Simulation summary

| Crystal | System | Functional | Remark | Effective coordination number (ECN) of Ba | Average first-shell bond length of Ba [Å] | Effective coordination number (ECN) of Hf | Average first-shell bond length of Hf [Å] | Effective coordination number (ECN) of O | Average first-shell bond length of O [Å] |
|---|---|---|---|---|---|---|---|---|---|
| HfO2 in the tetragonal P42/nmc structure with Ba replacing 3.12% of the cations, charge-balanced by vacancies on 1.56% of the O sites | εxx = εyy = -1% referred to the polar phase's (001) plane, this phase's own lowest-energy orientation, one SQS realization, Hf31BaO63 | r2SCAN+rVV10 | the tetragonal cell is distorted, and is tetragonal only on average | 8.4 | 2.619 | 6.7 | 2.131 | 3.3 | 2.136 |